First-principles data

1. In1 Lu5 Ru4 (space group P4/mmm): r²SCAN+SOC mean atomic volume 19 Å3/atom
2. C1 Ga1 W2 (space group P6$_{3}$/mmc): PBEsol mean atomic volume 13 Å3/atom
3. Al4 As4 B1 N1 (space group Imm2): PBEsol mean atomic volume 18 Å3/atom
4. Cl5 Li1 Sn2 (space group P1), (001) plane strained biaxially by +3%, remaining dimensions unchanged: LDA calculated band-gap energy 2.4 eV
5. SrAuGe2 (space group Cmcm), +2% biaxial strain in the (001) plane: r²SCAN+rVV10 density of states within about 0.2 eV of the Fermi energy 0.325 states/eV per atom
6. B1 Ga2 Mn2 Y2 (space group C2/m), -0.5% biaxial strain parallel to (100): AM05 calculated band-gap energy 0.0 eV
7. Sb3 Te4 (space group P6$_{3}$/m): PBEsol mean atomic volume 32 Å3/atom
8. Ba1 Br1 P1 Sr1 (space group R3m): PET-OMat-S (machine-learned potential) incompressibility 27 GPa
9. Ni4 Pd1 Sr1 (space group P-6m2): PBEsol magnetic moment per atom 0.3 μB/atom
10. Co2 Pt1 Si4 W2 (space group P3m1): r²SCAN elastic modulus C$_{33}$ 301.4 GPa, elastic modulus C$_{44}$ 62.61 GPa, Poisson's ratio (Voigt–Reuss–Hill average) 0.377, polycrystalline P-wave velocity 5.364 km/s, polycrystalline shear wave velocity 2.381 km/s, Debye temperature from elastic constants 327.8 K
11. O8 Pb1 S2 (space group C2/m): LDA ΔE$_{f}$ -1.4 eV per atom
12. FeTaTe3 (space group P21/m), no spin: LDA (remark: doubtful: it includes the strain energy of another functional's geometry) E − E$_{FM}$ (reference started ferromagnetic) 65.92 meV per Fe atom
13. Co3 Fe1 (space group P6$_{3}$/mmc): PBEsol density of states within about 0.2 eV of the Fermi energy 1.177 states/eV per atom, spin polarization around the Fermi energy -52.15 %, G$_{VRH}$ 78.62 GPa, Hill-averaged Young's modulus 211.3 GPa, elastic modulus C$_{11}$ 345.7 GPa, elastic modulus C$_{12}$ 220.4 GPa
14. Cl6 K1 V1 (space group F-43m), -1% strain applied along the [111] axis: HSE06 calculated lowest direct bandgap 2.001 eV, elastic strain energy 0.098 meV per atom, σ$_{uniaxial}$ (tensile > 0) -0.088 GPa
15. C4 F6 (space group R-3m), +2% biaxial strain parallel to (0001): HSE06+D3 lattice parameter a 7.907 angstrom, c lattice constant 8.017 angstrom, mass per unit volume 1.859 g/cc, average nearest-neighbor distance 1.312 angstrom, shortest bond length from F to its first coordination sphere 1.342 angstrom, first-shell F bond distance (max.) 1.342 angstrom
16. Mo3 Nb4 V2 (space group P-3m1), (0001) plane strained biaxially by +2%, remaining dimensions unchanged: r²SCAN+rVV10 density of states within about 0.2 eV of the Fermi energy 1.072 states/eV per atom
17. Se5 Sn6 (space group C2/m): MN15-L density of states within about 0.4 eV of the Fermi energy 0.335 states/eV per atom
18. Ba1 Ni2 Si1 (space group R3m): MACE-MPA-0 (machine-learned potential) mean atomic volume 21 Å3/atom
19. ordered InP$_{0.2}$As$_{0.8}$ (space group Imm2): optB88-vdW (remark: without LO-TO splitting) highest-frequency Γ mode without LO–TO splitting 294 1/cm
20. Eu1 Mg5 (space group P6/mmm): HSE12s calculated band-gap energy 0.0 eV
21. As4 Ga3 In4 P3 (space group R3m), under an applied pressure of 6 GPa: HSE06 (V − V$_{0}$)/V$_{0}$ -7.439 %
22. FeIr2Al4 (space group I4/mmm): PBEsol incompressibility 188 GPa
23. Se2 Sn1 Zn1 (space group I-42d): PBEsol0 mean atomic volume 25 Å3/atom
24. Co1 Fe3 Mn2 (space group C2/m): SevenNet-0 (machine-learned potential) mean atomic volume 11 Å3/atom
25. ordered WPbS$_{2.5}$Se$_{1.5}$ (space group P3m1): rev-vdW-DF2 mean atomic volume 22 Å3/atom
26. As1 Ge1 P1 Sn1 Zn1 (space group P1), +1% biaxial strain parallel to (001): HSE03+SOC calculated band-gap energy 0.4 eV
27. Ge2 Nb2 Ta1 V1 (space group Immm): PBEsol Debye temperature from elastic constants 361.5 K
28. Pb1 Pt6 Ta1 (space group Amm2), +1% biaxial strain parallel to (100): PET-MAD-S 1.6 (machine-learned potential) mean atomic volume 17 Å3/atom
29. V4MnRu (space group P4/mmm): MS0 density of states within about 0.2 eV of the Fermi energy 0.590 states/eV per atom
30. O3 Pb1 V1 (space group P2$_{1}$/m), ferromagnetic configuration: optB88-vdW magnetic moment per atom 0.2 μB/atom
31. Au1 In1 O2 (space group P6$_{3}$/mmc): LAK (remark: doubtful: it includes the strain energy of another functional's geometry) ΔE$_{f}$ -1.4 eV per atom
32. Ag1 K1 O2 (space group Pmmm), -1% biaxial strain parallel to (001): r²SCAN electron effective mass m* 0.76 m0